Calculated properties

| Crystal | Symmetry | System | Method | Remark | Result |
|---|---|---|---|---|---|
| PbMgSeTe | R3m | - | PBEsol | - | hole mass (harmonic mean over directions) 0.279 m_e |
| Sr<sub>2</sub>GeMnO<sub>6</sub> | P-3m1 | - | PBEsol | not the ground state | lattice constant a 5.437 Å; lattice constant c 4.829 Å; density 5.357 g/cm³; mean distance to the nearest neighbour 2.062 Å |
| CoCu<sub>3</sub> | Cmme | - | vdW-DF | - | energy of formation 0.1 eV/atom |
| BaCaZrTiO<sub>6</sub> | F-43m | keeping the SrCaZrTiO<sub>6</sub> lattice | PBE | - | calculated band gap 2.5 eV |